crystal  symmetry  system  experimental value  theory  remark  result
Tb3WO6(BO3)  P6_3  W self-interstitial  -  r²SCAN with HSE06 band edges  further charges may be stable; 4f levels left out  transition level above valence band (+3/+2) 3.44 eV; transition level below conduction band (+3/+2) 1.42 eV; transition level above valence band (+2/+1) 4.04 eV; transition level below conduction band (+2/+1) 0.82 eV; transition level above valence band (+1/0) 4.37 eV; transition level below conduction band (+1/0) 0.50 eV
o-hafnium oxide  Pca2_1  Ni incorporated on the Hf sublattice  -  r²SCAN with HSE06 band edges  further charges may be stable  transition level above valence band (-2/-4) 5.11 eV; transition level below conduction band (-2/-4) 0.97 eV
BiRuSe  P2_1/c  vacant Se site  -  HSE06 hybrid DFT  -  transition level above valence band (+1/0) 0.37 eV; transition level below conduction band (+1/0) 0.57 eV; transition level above valence band (0/-1) 0.38 eV; transition level below conduction band (0/-1) 0.57 eV
Ba5Sb4  Cmce  Sn incorporated on the Sb sublattice, 8f (0, 0.11, 0.61)  -  DD-RSH-CAM  further charges may be stable  transition level above valence band (0/-1) 0.13 eV; transition level below conduction band (0/-1) 0.66 eV
Sn2TeSe6  C2/m  Sb on Sn's site  -  DD-RSH-CAM  -  transition level above valence band (+1/0) 0.30 eV; transition level below conduction band (+1/0) 0.33 eV; transition level above valence band (0/-1) 0.45 eV; transition level below conduction band (0/-1) 0.18 eV
ilmenite-type lithium niobate  -  Nb antisite on the Li site  -  r²SCAN with HSE06 band edges  further charges may be stable  transition level above valence band (+4/+3) 3.82 eV; transition level below conduction band (+4/+3) 1.68 eV; transition level above valence band (+3/+2) 4.15 eV; transition level below conduction band (+3/+2) 1.35 eV; transition level above valence band (+2/+1) 4.46 eV; transition level below conduction band (+2/+1) 1.04 eV
HgGa4As4Se  R3m  F incorporated on the Se sublattice  -  HSE06 hybrid DFT  -  transition level above valence band (+1/-1) 0.77 eV; transition level below conduction band (+1/-1) 0.21 eV
NaCuTiS3  Pnma  F incorporated on the S sublattice, Wyckoff 4c, x = 0.09, y = 0.25, z = 0.57  -  HSE06 hybrid DFT  further charges may be stable  transition level above valence band (+1/0) 0.62 eV; transition level below conduction band (+1/0) 0.33 eV
ordered LiTa0.25Nb0.75O3  R3  Cr incorporated on the Li sublattice, position 3a, x/a = 0, y/b = 0, z/c = 0.5  -  DD-RSH-CAM  further charges may be stable  transition level above valence band (+4/+2) 1.45 eV; transition level below conduction band (+4/+2) 4.90 eV; transition level below conduction band (+2/+1) 1.08 eV
In3AlAs4  P-43m  O on As's site  -  HSE06 hybrid DFT  further charges may be stable  transition level above valence band (+1/-1) 0.81 eV; transition level below conduction band (+1/-1) 0.22 eV
GaNbO4 (gallium niobate)  C2/m  Ti incorporated on the Nb sublattice  -  r²SCAN with HSE06 band edges  -  transition level above valence band (0/-1) 1.25 eV; transition level below conduction band (0/-1) 3.87 eV
wurtzite cadmium selenide  P6_3mc  Ti incorporated on the Cd sublattice  CdSe (P63mc): defect level above the valence band 1.69 eV (for Ti, donor (0/+), substitutional on cation site)  DD-RSH-CAM  -  transition level above valence band (+2/+1) 0.34 eV; transition level below conduction band (+2/+1) 1.77 eV; transition level above valence band (+1/0) 1.53 eV; transition level below conduction band (+1/0) 0.58 eV
non-crystalline LaAlO3  -  Ag interstitial, site average  -  HSE06 hybrid DFT  this method failed its lab check; a learned potential made the glass  transition level above valence band (+3/+2) 1.11 eV; transition level below conduction band (+3/+2) 4.16 eV
fluorite-type barium fluoride  -  Mn incorporated on the Ba sublattice  -  r²SCAN with HSE06 band edges  -  transition level above valence band (+3/+2) 0.16 eV
La3YO6  R-3  vanadium incorporated on the Y sublattice, position 3a, x/a = 0, y/b = 0, z/c = 0  -  r²SCAN with HSE06 band edges  -  transition level above valence band (+2/+1) 2.34 eV; transition level below conduction band (+2/+1) 3.04 eV; transition level above valence band (+1/0) 3.13 eV; transition level below conduction band (+1/0) 2.25 eV; transition level above valence band (0/-1) 4.14 eV; transition level below conduction band (0/-1) 1.25 eV
B6P (boron subphosphide)  R-3m  vacant P site  -  DD-RSH-CAM  -  transition level above valence band (-2/-3) 3.36 eV; transition level below conduction band (-2/-3) 0.00 eV
K6Si2O7  P2_1/c  vacant Si site  -  HSE06 hybrid DFT  -  transition level above valence band (+2/+1) 0.35 eV
ordered Hf0.5Zr0.5O2  P-4m2  vacant Zr site  -  r²SCAN with HSE06 band edges  -  transition level above valence band (+4/+3) 1.22 eV; transition level below conduction band (+4/+3) 4.73 eV; transition level above valence band (+1/-1) 1.71 eV; transition level below conduction band (+1/-1) 4.25 eV
Ge (germanium)  -  substitutional F impurity  -  HSE06 hybrid DFT  -  transition level above valence band (+1/0) 0.20 eV; transition level below conduction band (+1/0) 0.57 eV; transition level above valence band (0/-1) 0.37 eV; transition level below conduction band (0/-1) 0.39 eV
Sr4Ta2O9  P63/m  W on Ta's site  -  HSE06 hybrid DFT  -  transition level above valence band (-1/-2) 5.31 eV; transition level below conduction band (-1/-2) 0.58 eV
non-crystalline SiN1.333  -  Ag interstitial, site average  -  HSE06 hybrid DFT  this method failed its lab check in oxides; a learned potential made the glass; the carrier often lies away from the defect; often metastable  transition level above valence band (+3/+1) -0.06 eV; transition level below conduction band (+3/+1) 4.27 eV
chalcopyrite copper indium telluride  -  H interstitial  -  HSE06 hybrid DFT  -  transition level above valence band (+1/-1) 0.54 eV; transition level below conduction band (+1/-1) 0.48 eV
non-crystalline Ga2O3  -  Cu incorporated on the Ga site, site average  -  r2SCAN meta-GGA  the same calculation in HSE06 failed its lab check; a learned potential made the glass  transition level above valence band (0/-1) 1.19 eV; transition level above valence band (-1/-2) 3.07 eV
Ca3In2As4  Pnnm  vacant As site, 4g site at (0.26, 0.57, 0)  -  DD-RSH-CAM  -  transition level above valence band (+1/0) 0.53 eV; transition level below conduction band (+1/0) 0.42 eV; transition level above valence band (0/-1) 0.65 eV; transition level below conduction band (0/-1) 0.30 eV
pseudowollastonite (calcium metasilicate)  C2/c  vacant O site, 8f (0.15, 0.15, 0.19)  -  r²SCAN with HSE06 band edges  further charges may be stable  transition level above valence band (+2/+1) 2.12 eV; transition level below conduction band (+2/+1) 4.42 eV
I-copper tungsten sulfide  -  Mg incorporated on the Cu sublattice  -  HSE06 hybrid DFT  -  transition level above valence band (0/-1) 2.17 eV; transition level below conduction band (0/-1) 0.16 eV
Cu2ZnGeSe2S2  Pmn2_1  Cr incorporated on the Zn sublattice  -  DD-RSH-CAM  -  transition level above valence band (0/-1) 1.99 eV; transition level below conduction band (0/-1) 0.01 eV
AsP5  Cm  O incorporated on the P sublattice, position 2a, x/a = 0.26, y/b = 0, z/c = 0.14  -  DD-RSH-CAM  further charges may be stable  transition level above valence band (0/-1) 0.10 eV; transition level below conduction band (0/-1) 0.62 eV
Ba3(VO)2(PO4)4  P-1  O self-interstitial  -  r²SCAN with HSE06 band edges  -  transition level above valence band (+2/+1) 0.37 eV
BaSi2O5 (barium disilicate)  Pnma  Al incorporated on the Si sublattice  -  r²SCAN with HSE06 band edges  -  transition level above valence band (+1/0) 0.24 eV
BaIn2O4  P2_1/c  In self-interstitial  -  DD-RSH-CAM  -  transition level above valence band (+3/+1) 2.81 eV; transition level below conduction band (+3/+1) 1.11 eV
Ba2GaNbO6  Fm-3m  Ga on Nb's site  -  r²SCAN with HSE06 band edges  -  transition level above valence band (-1/-2) 1.13 eV; transition level below conduction band (-1/-2) 3.68 eV